Computed values

| Compound | System | Theory | Final-state (FS) bond length of the new H–N bond [Å] |
|---|---|---|---|
| TiN(100) (clean surface) | reaction SiMe2(NMe2)2 → C6H17N2Si* + H* (by C-H scission, with the H going to the surface's N; SiMe2(NMe2)2 = bis(dimethylamino)dimethylsilane), 1.16 nm² surface unit cell | r²SCAN+rVV10 | 1.04 |